Task: estimate the r²SCAN+rVV10 result for an unsupported 5-cation-layer (111) slab cleaved from ferroelectric o-ZrO2 (Pca21) (polarization along c, HF adsorbed on both sides, 1 per side per 46 Å² surface cell) (remark: not checked against measurements; it may have no barrier to the lower form; only metastable).
Answer: relaxation of the metal-layer spacing d_1,2 compared with the bulk crystal (first layer on the positive side of the polarization) -1.2 %, relaxation of the metal-layer spacing d_2,3 compared with the bulk crystal (first layer on the positive side of the polarization) 0.9 %, relaxation of the metal-layer spacing d_3,4 compared with the bulk crystal (first layer on the positive side of the polarization) 0.9 % and relaxation of the metal-layer spacing d_4,5 compared with the bulk crystal (first layer on the positive side of the polarization) 0.3 %

Q: What does r²SCAN+rVV10 give for a free-standing (101) slab of tetragonal (P42/nmc) HfO2 with 5 cation layers (each surface loses 4 O per 45 Å² cell and gains 2 F per O lost, hkl referred to a 3.6 × 3.6 × 5.2 Å cell) (remark: not checked against measurements; it may have no barrier to the lower form; only metastable)?
A: The (d_1,2 − d_bulk)/d_bulk for cation planes numbered from the surface (mean over both sides of the slab) is 13.2 % and the (d_2,3 − d_bulk)/d_bulk for cation planes numbered from the surface (mean over both sides of the slab) is 0.8 %.